Simulation summary

With HSE06 on r2SCAN geometries, we obtain for an H atom (neighbours In at 1.78 Å (which has 5 O), Zn at 1.86 Å (4 O); nearest O at 2.67 and 2.82 Å) at an O vacancy holding one H (charge -1; as H on metal; the missing O was bonded to 1 In, 1 Ga and 1 Zn; nearest metals Zn at 1.7 Å, In at 2.0 Å, Ga at 2.6 Å, Ga at 3.4 Å and Ga at 3.6 Å) in InGaZnO4 (amorphous, quench rate = 3 K/ps) (remark: such values missed their lab check, which had only other elements; a learned potential made the glass; metals trap two of the electrons, and in HSE06 such forms are almost never as stable as charge +1) a C_Q(²H) of 0.064 MHz and an EFG tensor asymmetry of 0.20.
With optB88-vdW//rev-vdW-DF2, we obtain for the reaction SiH2Cl2* → SiHCl2* + H* on Ni/Si-terminated NiSi(111) precovered with 8.6 CO per nm² (1.16 nm² cell) (remark: the same calculation in rev-vdW-DF2 missed its lab check on clean surfaces' barriers; the layer rearranges into a higher form than its reference, and a lower one may exist; the surface itself rearranges; the barrier may be too high, as the path starts above the reactants' lowest state) an E_a,rev (from separately adsorbed products) of 1.61 eV.
With HSE06, we obtain for Au on Ti's site in rutile TiO2 (P42/mnm) (net spin 0 μB at charge +1 and 1 μB at charge 0) (remark: one charge is never the lowest (negative U); depends on the cell's size; a lower state was found; such barriers missed their lab check, and real ones can be far lower) a Marcus-theory energy barrier to electron capture, initial charge +1 of 0.08 eV.
Calculations on Sc:HfO2 in the antipolar Pbca phase, 6.25 cation% Sc, with compensating V_O on 1.56% of O sites (clamped to the polar phase's (111) plane at 0% biaxial strain, in its own lowest orientation, one quasi-random Hf30Sc2O63 cell) with r2SCAN+rVV10 yield a mean Sc charge state from Bader partitioning, positive for electron loss of 2.12 e, a mean Hf charge state from Bader partitioning, positive for electron loss of 2.73 e and a mean O charge state from Bader partitioning, positive for electron loss of -1.37 e.
With HSE06, we obtain for an As vacancy in the interface region of Al2O3 on As-terminated In0.5Ga0.5As(001) (6.8 Å into the In0.5Ga0.5As from interface 1, the upper As-terminated (001) face of In0.5Ga0.5As against Al2O3, at a site bonded to 2 Ga + 2 In) (remark: one site in one model; a metastable level; this method missed its lab check) a position of the vertical +3 → +2 level above the top of the valence band of In0.5Ga0.5As of 0.57 eV, a relaxation energy after the vertical transition from charge +3 to +2 of 0.51 eV and a mass-weighted displacement ΔQ between charge states +3 and +2 of 10.0 amu^½ Å.
Calculations on interstitial H in amorphous In-Si-Zn oxide (In:Si:Zn = 3:1:2) (mean over samples) with HSE06 (remark: a learned potential made the glass; the activation energy is too high, to judge by measurements on In-Ga-Zn oxides) yield a migration energy for long-range transport measured from the global-minimum site, charge state +1 of 1.23 eV.
Calculations on an antiparallel bilayer of WGe2N4 in AbBcBbA CbBaBbC stacking (sites lettered from the bottom, anions in capitals) with rev-vdW-DF2 with spin-orbit coupling (remark: not checked against measurements) yield an E_VBM relative to the top-surface vacuum level, at k = Γ + 0.09(K − Γ) of -5.486 eV, a layer-projected weight of the valence band maximum (VBM) on layer 1 from the bottom of 50 %, a layer-projected weight of the valence band maximum (VBM) on layer 2 from the bottom of 50 %, a vacuum-aligned CBM at K (top-side vacuum reference) of -4.282 eV, a layer-projected weight of the conduction band minimum (CBM) on layer 1 from the bottom of 50 % and a layer-projected weight of the conduction band minimum (CBM) on layer 2 from the bottom of 50 %.
Calculations on diffusion of the interstitial H along the Σ5 (210)[001] symmetric tilt grain boundary in diamond-cubic Si (charge 0) with PBEsol (remark: not checked against measurements; a filled level lies in the conduction band, so the defect's own charge may not be the cell's) yield a migration barrier E_m, [001] direction of 0.27 eV, a migration barrier E_m, [1-20] direction of 0.42 eV, a lowest-direction migration energy relative to bulk of 0.04 eV and a migration barrier in the easiest direction minus the bulk's, plus the segregation energy of -0.25 eV.